Calculated properties

## Ir$_{4}$Si$_{5}$ (P2$_{1}$/m, #11), antimony on the iridium site (next to 3 Ir and 7 Si), 1 in 16
PBEsol results
substitution energy E$_{sub}$: 4.67 eV

## Mg5ZnGe3O12 (P1)
DD-RSH-CAM+SOC results
theoretical band-gap energy: 7.61 eV

## Mg$_{2}$ZrTiO$_{6}$ (P4mm, #99), vanadium on the titanium site, 1 in 4
PBEsol+SOC results
net μ$_{spin}$ per cell: 1 μB
largest atomic spin magnetic moment: 0.916 μB
largest orbital moment magnitude on any atom: 0.026 μB

## InGa$_{3}$P$_{3}$As (R3m, #160), antimony on the arsenic site, 1 in 4
PBEsol results
substitution energy E$_{sub}$: 1.00 eV